a learned potential, on slabs that it relaxed and DFT didn't gives Sr(OH)2·2H2O (Cm) a mean surface energy of the equilibrium shape, from slabs that a learned potential relaxed and DFT didn't of 0.35 J/m², a share of the equilibrium shape on its main form of face, from slabs that a learned potential relaxed and DFT didn't of 26 %, a flatness of the equilibrium shape, from slabs that a learned potential relaxed and DFT didn't of 1.45, an elongation of the equilibrium shape, from slabs that a learned potential relaxed and DFT didn't of 1 and a sphericity of the equilibrium shape, from slabs that a learned potential relaxed and DFT didn't of 0.89.
a learned potential, on slabs that it relaxed and DFT didn't predicts that BiCaK (Pnma) has a mean surface energy of the equilibrium shape, from slabs that a learned potential relaxed and DFT didn't of 0.47 J/m², a share of the equilibrium shape on its main form of face, from slabs that a learned potential relaxed and DFT didn't of 28 %, a flatness of the equilibrium shape, from slabs that a learned potential relaxed and DFT didn't of 1.01, an elongation of the equilibrium shape, from slabs that a learned potential relaxed and DFT didn't of 1.2 and a sphericity of the equilibrium shape, from slabs that a learned potential relaxed and DFT didn't of 0.92.